Computed values

[PET-OMAD-S (machine-learned potential)] C4 Hf3 Nb1 (Pm3̄m) (remark: without LO-TO splitting): highest phonon wavenumber at q = 0 (without LO–TO splitting) = 582 cm⁻¹